DFT results

formula  case  theory  remark  Bader effective charge of the reacting Sn atom at the reaction's saddle point [e]  Bader effective charge of the reacting O atom at the reaction's saddle point [e]
clean rutile SnO2(110) surface  etch step Br2(g) → Br (on 1 O) + Br (on 1 Sn) (Br2 breaking its Br-Br bond), in-plane cell area of 1.29 nm²  r2SCAN+rVV10  may be too low, as electrons may enter the slab's coarsely sampled conduction band; sensitive to the slab's thickness; charges from the smooth valence density  2.42  -1.00